DFT results

* CdTa2N4 [Fd-3m]: DFT (r2SCAN) volume 12.8 Å³ per atom
* GdAu₃O₆ (gadolinium gold oxide) [#148], (022̄1) facet: DFT (r2SCAN) ionization potential 6.22 eV
* SiC [Pa-3], (201) surface: DFT (r2SCAN) surface energy 2.06 J/m² [measured: SiC (phase not stated): mean surface energy = 2.8 J/m² (ceramic)]
* Mg₄ZnSeS₄ [#160]: hybrid DFT (HSE06) calculated band gap 3.25 eV
* TiNb₄WSn₂ intermetallic [#115]: DFT (r2SCAN) density 9.65 g/cm³, energy above competing phases 75 meV/atom, cohesive energy 5.78 eV/atom, states at Fermi level 1.18 per eV per atom
* CdBe₃Te₄ (cadmium beryllium telluride) [#121], carriers: holes: full matrix elements in PBEsol, on HSE06's bands hole mobility from full matrix elements 380 cm²/(V s)
* Zn₃Ni₁₃O₁₆ (zinc nickel oxide) [#123]: r2SCAN+U highest vibration at Γ, without the longitudinal shift 557 cm⁻¹, share of the strongest infrared line in the strength of all 51 %, strength of the strongest infrared line 9356 km/mol per formula unit, strength per volume of all the infrared lines 61.55 km/mol per Å³, frequency of the strongest infrared line 367 cm⁻¹
* Li₃BaYCd₂Sb₄ [#11]: DFT (r2SCAN) calculated band gap 0.47 eV
* Sc15Ru20In4Ga [I4/m]: DFT (r2SCAN) shear modulus 67 GPa, Young's modulus 176 GPa
* PbMgSi₂O₆ [#15]: DFT (r2SCAN) shear modulus 64 GPa, Young's modulus 164 GPa
* TlI₂ (thallium iodide) [#14]: hybrid DFT (HSE06) calculated least direct gap 1.94 eV
* VWTc2 [Fm-3m]: DFT (PBEsol) net magnetic moment 0.00 μB per atom